a free-standing (100) film of 6 cation layers cut from polar orthorhombic (Pca21) ZrO2, polar axis c, 1×2 cell, bare by HSE06 on r2SCAN+rVV10 geometries (remark: not checked against measurements) -> surface energy per unit area (mean of both faces) 1.37 J m⁻², total energy relative to the bulk m-phase (P21/c) 430.4 meV per cation, total energy of the corresponding bulk phase relative to the bulk m-phase (P21/c) 62.7 meV per cation, magnitude of the vacuum-level step across the film 0.00 eV
freestanding HfO₂ membrane with (011) faces and 6 cation layers, derived from the monoclinic P21/c polymorph, bare surfaces by LDA on r2SCAN+rVV10 geometries (remark: not checked against measurements) -> surface energy per unit area (mean of both faces) 1.83 J m⁻², total energy relative to the bulk m-phase (P21/c) 707.9 meV per cation, magnitude of the vacuum-level step across the film 0.00 eV
a free-standing (100) film of 6 cation layers cut from antipolar orthorhombic (Pbca) Hf0.5Zr0.5O2, indexed on a 10.0 × 5.2 × 5.1 Å cell, Hf and Zr in alternate planes, at +1.5% biaxial strain, bare by LDA on r2SCAN+rVV10 geometries (remark: not checked against measurements) -> surface energy per unit area (mean of both faces, relative to the equally strained crystal) 1.95 J m⁻², energy above the unstrained bulk P21/c phase 621.1 meV per cation, energy of the equally strained parent crystal relative to the unstrained bulk monoclinic (P21/c) phase 67.9 meV per cation, magnitude of the vacuum-level step across the film 0.00 eV